Simulation summary

Crystal & Space group & Case & Functional & Remark & Result \\
\hline
alpha-quartz SiO$_{2}$ & P3$_{2}$21 & As at the O position, ground-state configuration in each charge state & DD-r2SCAN & the spin is unsure; not checked against measurements & E(+1/0) - E$_{VBM}$ 4.04 eV; pressure dependence of the (+1/0) level above E$_{V}$, d(E$_{T}$ − E$_{V}$)/dP 79 meV/GPa; linear pressure coefficient of E$_{CBM}$ − ε(+1/0) 50 meV/GPa \\
VP$_{4}$ & C2/c & - & optB88-vdW//rev-vdW-DF2 & not checked against measurements & formation enthalpy (from solid V and black phosphorus) -0.4 eV per atom \\
bixbyite In2O3 & Ia-3 & Ti on In's site next to a vacancy of In, charge -1, spin 1/2, on the In site with 6 O at a mean 2.18 Å and the In site with 6 O at a mean 2.19 Å, about C1 symmetry, nucleus: O with 3 In at 2.20 to 2.27 Å, with the most spin & r2SCAN on HSE06 geometries & this charge is never the stable one & ¹⁷O quadrupolar coupling constant C$_{Q}$ -11.9 MHz; Voronoi atomic spin population ρ 0.759 electrons \\
H2S adsorbed on β-Si3N4(0001) with 6.0 NH2 and 6.0 NH per nm² & - & coverage 0.67 per nm², intact & HSE06-D3//r2SCAN+rVV10 & not checked against measurements & electronic adsorption energy ΔE$_{ads}$, exothermic negative -0.36 eV \\
Ta(HF)NF$_{4}$ adsorbed on the N termination of epsilon-TaN(10-11) & - & - & rev-vdW-DF2 & some starts fell apart, so it may be short-lived & minimum Ta-Ta bond length between adsorbate and surface 3.44 angstrom; shortest interfacial F–Ta bond, adsorbate F to surface Ta 2.09 angstrom; shortest interfacial N–Ta bond, adsorbate N to surface Ta 2.10 angstrom; longest tantalum-fluorine bond length in the adsorbate 2.54 angstrom; internal F-H bond length of the adsorbate 0.94 angstrom; internal Ta-N bond length of the adsorbate 1.87 angstrom \\
NH$_{3}$ substituting for S in freestanding monolayer 2H-MoS$_{2}$ & - & - & HSE06 hybrid DFT & such values missed their lab check & E(+2/+1) - E$_{VBM}$ -0.46 eV; E$_{CBM}$ - E(+2/+1) 2.68 eV; absolute (+2/+1) transition level (vacuum level = 0) -6.83 eV \\
gas-phase reaction SiMe3(iBu) → SiMe3 + iBu & - & - & ωB97M(2)//PBE0-D3(BJ) & - & bond dissociation enthalpy, ΔH_298 376.5 kJ/mol \\
diamond cubic Si & Fd-3m & As on Si's site next to Zn on Si's site, charge 0, spin 1/2, about Cs symmetry, nucleus: Si with 1 Zn at 2.34 Å and 3 Si at 2.34 Å, 3.96 Å from the atom with the most spin & DD-PBE0 on HSE06 geometries & - & Voronoi atomic spin population ρ 0.008 electrons \\
gas-phase DEA reaction GaOBr + e⁻ → GaO⁻ + Br & - & - & CCSD(T)//ωB97X-D3(BJ) & not checked against measurements & thermodynamic threshold (T = 0 K) 0.55 eV \\
polar orthorhombic HfO$_{2}$ (space group 29) with cation-site Mg at 3.12% and compensating O vacancies on 1.56% of the O sublattice & - & (111)-oriented film at 0% biaxial strain, single Hf$_{31}$MgO$_{63}$ special quasirandom structure, lowest unconstrained polarization-switching path found for 32 formula units & r2SCAN+rVV10 & - & saddle-point volume per cation site 33.80 Å^3; calculated bandgap energy (at the transition state) 4.5 eV \\
adsorbate-free Ru(0001) versus β-phase Si$_{3}$N$_{4}$(0001) with coverages of 6.0 OH nm⁻² and 6.0 NH nm⁻² & - & initial uptake of bis(ethylcyclopentadienyl)ruthenium after the inhibitor (dimethylamino)trimethylsilane (100 Pa; a full layer wherever it stays), p$_{precursor}$ = 10 Pa & transition-state theory on rev-vdW-DF2//r2SCAN+rVV10 (no better than guessing on published processes) & this method missed its lab check on sticking probabilities; first steps on ideal surfaces, not a film's selectivity; the slab has a lower form; this approach missed its lab check on selectivity; uptake on Ru(0001) is rough; uptake on hydroxylated Si3N4 may be too high & log₁₀(r(Ru(0001))/r(hydroxylated Si$_{3}$N$_{4}$)), T = 150 °C 33.7; log₁₀(r(Ru(0001))/r(hydroxylated Si$_{3}$N$_{4}$)), T = 250 °C 27.1; log₁₀(r(Ru(0001))/r(hydroxylated Si$_{3}$N$_{4}$)), T = 350 °C 22.6 \\
cleavage of the Ge–H bond in the germanium cluster model GeH(GeH$_{3}$)F–H by HF in aqueous solution & - & with 3 extra explicit water molecules and 1 M etchant, via an associative route & LC-ωPBE-D3(BJ)/SMD//B3LYP-D4 & this method missed its lab check; in ωB97M-V/SMD it lies below a neighboring minimum, so is no barrier from that side & G$_{rel}$ of the 1st TS (Ge–F formation with 2-fold H transfer, 25 °C, separated reactants as reference) 41.7 kJ/mol \\
gaseous ZrH3Cl & - & name: chlorotrihydridozirconium & ωB97M-V without VV10//ωB97X-D3(BJ) & not checked against measurements & static isotropic electronic polarizability α$_{iso}$ 9.29 Å^3 \\
gaseous CH2FCH & - & - & ωB97M-V//ωB97X-D3(BJ) & not checked against measurements; a ground state's spin is unsure & adiabatic EA (anion relaxes to weakly associated fragments) 2.02 eV \\
gaseous Al(hfac)Cl2 & - & 10 Pa in 100 Pa of N2, hfac: hexafluoroacetylacetonate & unimolecular rate theory on ωB97M-V//PBE0-D3(BJ) & this method missed its lab check on main-group rates; faster routes may be missing & log10 of the upper limit to the total single-step unimolecular decomposition rate in s⁻¹ at 100 °C -35.6; log10 of the upper limit to the total single-step unimolecular decomposition rate in s⁻¹ at 200 °C -23.8; log10 of the upper limit to the total single-step unimolecular decomposition rate in s⁻¹ at 300 °C -16.0; log10 of the upper limit to the total single-step unimolecular decomposition rate in s⁻¹ at 400 °C -10.6; lower bound on the temperature at which the total one-step unimolecular decomposition rate reaches 0.01 s⁻¹ 660 °C \\
B-substituted Si$_{3}$Ge (P-4m2, 2.08% of Si atoms replaced, dopant density 7.5×10²⁰ cm⁻³) & - & ordered alloy, periodic array of neutral dopants, site beside 4 Si, at the undoped r2SCAN lattice, site symmetry -42m, no spin-orbit coupling & LAK on r2SCAN geometries & not checked against measurements; another form is close in energy, and other methods may prefer it & impurity potential seen by holes 0.32 eV from E$_{V}$ at a crystal momentum transfer of 0.57 Å⁻¹ (rms matrix element × V$_{cell}$) 35 eV Å³ \\
GaAl$_{7}$N$_{8}$ & Cm & Si at the N position, ordered alloy structure, 2a position with a local environment of 3 Al and 1 Ga, site–neighbour distances averaging 1.91 Å & r2SCAN meta-GGA & the spin is unsure & number of unpaired spins in charge state +5 0.0; number of unpaired spins in charge state +3 0.0; number of unpaired spins in charge state +2 3; number of unpaired spins in charge state +1 2; number of unpaired spins in charge state 0 1; number of unpaired spins in charge state -1 0.0 \\
MoSi$_{2}$(10-11) surface reaction SiF$_{2}$I* → SiFI* + F* (hexagonal crystal structure, Si-terminated slab) & - & - & harmonic transition-state theory on rev-vdW-DF2 & this method missed its lab check on barriers & log10 of the rate constant of the forward reaction in s⁻¹ at 200 °C 9.6; log10 of the rate constant of the forward reaction in s⁻¹ at 300 °C 10.0; log10 of the rate constant of the forward reaction in s⁻¹ at 400 °C 10.4 \\
interstitial H near the interface of nitrided SiO2 on 4H-SiC(11-20) & - & 1.5 Å into the amorphous SiO2 from interface 2, bonded to 1 N at charge +1, bonded to 1 Si at charge -1 & HSE06 hybrid DFT & one site in one model; a metastable level; the defect moves or rebonds away from this site; this method missed its lab check; includes rebonding & Franck–Condon level for 0 → -1 above the valence band top of 4H-SiC 3.52 eV; Franck-Condon relaxation energy in charge state -1 after the vertical transition from 0 1.91 eV; 1D configuration coordinate offset ΔQ, charge states 0/-1 8.6 amu^½ Å \\
H interstitial in amorphous In-Ga-Zn-O (In:Ga:Zn = 2:2:1) & - & N = 168 atoms, sample 5, E$_{F}$ − E$_{CBM}$ = 0, with respect to ½H$_{2}$ & DD-PBE0 & a learned potential made the glass; the activation energy is too high, to judge by measurements & combined formation (lowest) and long-range migration energy, E$_{f}$ + E$_{b}$, in the +1 charge state 0.54 eV \\
monoclinic ZrO2 & P21/c & Co on Zr's site, in its lowest form at each charge & DD-r2SCAN & the supercell may bias an open shell's anisotropy; not checked against measurements & slope of defect formation energy vs. (001) biaxial tensile strain, charge state -1, Fermi level at VBM 82 meV/%; strain coefficient of the formation energy for uniaxial stress along [100], tension positive, charge state q = -1, E$_{F}$ = VBM -14 meV/% \\
baddeleyite-type HfO$_{2}$ & - & Ru interstitial, charge +1, spin 1/2, about Ci symmetry, nucleus: O with 4 Hf at 2.13 to 2.28 Å, 3.37 Å from the atom with the most spin, mean of 2 alike & DD-PBE0 on HSE06 geometries & - & a$_{iso}$(¹⁷O) -1.38 MHz; ¹⁷O axial hyperfine parameter b with A∥ = a + 2b -0.67 MHz; ¹⁷O quadrupolar coupling constant C$_{Q}$ -0.67 MHz; Voronoi atomic spin population ρ 0.004 electrons \\
SiH$_{4}$ adsorbed on AlN(10-10) whose surface Al and N atoms each bind a single F and a single H, respectively & - & adsorbed as the whole molecule, 1.08 per square nanometre & RPBE-D3//r2SCAN+rVV10 & not checked against measurements & electronic adsorption energy ΔE$_{ads}$, exothermic negative -0.28 eV \\
gaseous AlF2 & - & name: aluminium difluoride & CCSD(T)//ωB97X-D3(BJ) & not checked against measurements & IE_v 9.50 eV; EA_v 1.74 eV; electron affinity (adiabatic) 2.00 eV; negative-ion vertical detachment energy 2.31 eV \\